When monoclinic HfO₂, space group P21/c, with Sn substituted on 12.5% of the cation sublattice (zero pressure, one Hf₂₈Sn₄O₆₄ SQS) is calculated with r2SCAN+rVV10, the β is 98.9 deg and the cell volume divided by the number of cation sites is 34.31 Å3.
We ran ωB97M-V//ωB97X-D3(BJ) on gaseous InMe(NHtBu) (name: (tert-butylamido)(methyl)indium) and found that its ΔE for cation relaxation from the neutral equilibrium structure is -1.18 eV and its anion relaxation energy (E_relaxed − E_neutral geometry) is -0.53 eV.
When a (Sc_Al)₂ complex at the 180° domain wall lying in the (21-30) plane of wurtzite AlN (an IDB* broken by a kink at every 2.5 cells, which steps forward by shifting these kinks along, carrying one defect of charge 0 on every 82 Å² of wall, placed at (0.333, 0.667, 0) and (-0.667, -0.333, 0) in the cell of the non-polar parent) is calculated with r2SCAN+rVV10 (remark: not checked against measurements), the overall migration barrier of the domain wall past the defect in the easier direction is 1.128 eV, the highest overall energy barrier for domain-wall motion past the defect in the harder direction is 1.143 eV and the domain-wall motion barrier without the defect, for the same wall area is 1.025 eV.
When C on O's site in rutile SnO2 in P42/mnm (in its lowest form at each charge) is calculated with HSE06 (remark: not checked against measurements), the (2+/-) thermodynamic transition level above the valence band edge is 2.51 eV, the pressure dependence of the (+2/-1) level above EV, d(ET − EV)/dP is 4 meV/GPa and the rate of change with pressure of EC − ET for the (+2/-1) level is 51 meV/GPa.
We ran HSE06 on interstitial C next to interstitial H in C in Fd-3m (charge 0, spin 1/2, about Cs symmetry, nucleus: C with 3 C at 1.32 to 1.42 Å, part of the defect and with the most spin) and found that its ¹³C hyperfine tensor eigenvalue with the smallest absolute value is 7.26 MHz, its principal ¹³C hyperfine coupling constant of intermediate magnitude is 9.09 MHz, its largest-magnitude principal value of the ¹³C hyperfine tensor is 247 MHz and its core contribution to A_iso(¹³C) is -94.6 MHz.
When complex of Ti_Mo and a nearby H adatom in unsupported monolayer 2H-MoS₂ is calculated with HSE06 (remark: the same atoms are lower as another defect; not checked against measurements), the formation energy when neutral (from hcp Ti, H2 gas and bcc Mo) is 0.02 eV.
When BCl3 adsorbed on hydroxylated monoclinic ZrO2(-111), with 4.5 bridging OH per nm² (coverage 0.75 per nm², intact) is calculated with r2SCAN+rVV10 (remark: a bond of the surface opens), the shortest bond from adsorbate Cl to surface Zr is 2.88 Å, the shortest bond from adsorbate B to surface O is 1.40 Å, the shortest O-H···Cl hydrogen bond length, from surface H to acceptor Cl is 2.30 Å and the largest change in B-Cl bond length on adsorption is 0.191 Å.
We ran harmonic transition-state theory on r2SCAN+rVV10//rev-vdW-DF2 on the reaction Al(acac)I2* → Al(acac)I* + I* on Al-terminated θ-CuAl2(001) (acac: acetylacetonate) (remark: the same calculation in rev-vdW-DF2 missed its lab check on barriers; the surface itself rearranges) and found that its log₁₀(k_−1/s⁻¹), reverse step, per site with θ = 1 for each reacting adsorbate, T = 300 °C is 9.1.
When the reaction CH2OH* → HCHO* + H* on Rh(111) is calculated with rev-vdW-DF2 (remark: this method missed its lab check), the forward barrier Ea,fwd, referenced to the adsorbed reactant is 0.72 eV.
We ran B3LYP-D4/C-PCM with 12 explicit outer waters on aqueous [GeF6]²⁻ (octahedral, singlet) and found that its av. Ge–F bond distance is 1.829 Å, its nHB donated to outer-shell waters is 0.00 and its number of HOH···solute hydrogen bonds from the outer waters is 7.
When a substrate-free film of 2 cation layers cut parallel to (0001) from a wurtzite-type ZnO crystal (P63mc) (bare, faces named by its polarization as cut) is calculated with r2SCAN+rVV10 (remark: not checked against measurements; the film left that phase as it relaxed, and what it became depends on the search), the mean bond length of oxygen with 3 cation neighbours on the positively polarised face is 1.87 Å and the mean net Bader charge of O coordinated to 3 metal atoms at the positive polar face is -1.27 e.
When the Al(111) (A1)/NiSi(010) (MnP prototype) heterojunction (layers listed bottom to top, 4:1 commensurate supercell, up to 2.2% strain, close-packed directions misaligned by 14° between successive crystals) is calculated with r2SCAN + Landauer transport (remark: this method missed its lab check on sharp joins of pure metals; an idealized interface), the Sharvin-corrected specific resistance is 1.10 fΩ m², the mean electron reflectivity seen from the lower Al is 69.1 %, the mean electron reflection probability, upper NiSi side is 23.4 % and the area-normalised Landauer conductance, G/A is 0.4221 ×10¹⁵ S/m².
We ran scalar-relativistic Hartree-Fock on an isolated pair of neutral Cd and In atoms (lowest electronic state found, relative to the separate atoms) (remark: not checked against measurements) and found that its two-body interaction energy at 1.4 Å separation is 51.06 eV, its two-body interaction energy at 1.5 Å separation is 33.79 eV, its two-body interaction energy at 1.6 Å separation is 22.65 eV, its two-body interaction energy at 1.8 Å separation is 10.64 eV, its two-body interaction energy at 2 Å separation is 5.265 eV and its two-body interaction energy at 2.2 Å separation is 2.571 eV.
We ran r2SCAN+rVV10 on tricarbonyl(trimethylenemethane)ruthenium adsorbed on a full inhibitor layer of acetic acid (bound by AcOH + OH* → C2H3O2* + H2O; 3.9 per nm²), less one molecule per cell, on OH-terminated amorphous Ta₂O₅ (4.7 OH nm⁻²) (1.27 nm² supercell) (remark: one patch of a glass that a learned potential made; the slab has a lower form) and found that its nearest-neighbor distance from the molecule's O to surface H is 2.24 Å, its vertical position of the precursor's Ru atom relative to the topmost non-hydrogen atom of the unperturbed layer, positive above is -1.4 Å and its total Bader charge of the adsorbed molecule is 0.01 e.
We ran DD-PBE0 on HSE06 geometries on Ag on Si's site next to interstitial H in diamond cubic Si in Fd-3m (charge -1, spin 1/2, about Cs symmetry, nucleus: Si with 3 Si at 2.32 to 2.36 Å and 1 Ag at 2.46 Å, with the most spin, mean of 2 alike) (remark: not fully relaxed) and found that its Voronoi spin population of the atom is 0.193 electrons.
When a nickel monovacancy in NiAl in Pm-3m is calculated with PBEsol + dilute-defect thermodynamics (remark: not checked against measurements), the effective energy of formation of the defect at low temperature, stoichiometric crystal is 0.66 eV.